Simulation summary

KTlSe (R3m); r2SCAN; optical dielectric constant calculated with r2SCAN: 5.56
monoclinic NbOCl2 (C2); r2SCAN; optical dielectric constant calculated with r2SCAN: 4.85
triclinic SnTiF6 (P1); r2SCAN; optical dielectric constant calculated with r2SCAN: 2.92
Sb(BO3)(TeO3) (P31c); r2SCAN; optical dielectric constant calculated with r2SCAN: 3.81
rhombohedral Y4Ba3O9 (R-3c); r2SCAN; optical dielectric constant calculated with r2SCAN: 3.88
NaGeB3 (Pnnm); r2SCAN; optical dielectric constant calculated with r2SCAN: 7.04
rhombohedral TiGeCl6 (R3); r2SCAN; optical dielectric constant calculated with r2SCAN: 4.99
tetragonal CdMg3Te4 (P-4m2); r2SCAN; optical dielectric constant calculated with r2SCAN: 5.47
Tl2SnTeS2 (Cmcm); r2SCAN; optical dielectric constant calculated with r2SCAN: 8.61
rhombohedral InBiO3 (R3c); r2SCAN; optical dielectric constant calculated with r2SCAN: 5.33
cubic Sn5Ag3P6 (I-43m); r2SCAN; optical dielectric constant calculated with r2SCAN: 15.53
rhombohedral NbAlMg2O6 (R3); r2SCAN; optical dielectric constant calculated with r2SCAN: 3.92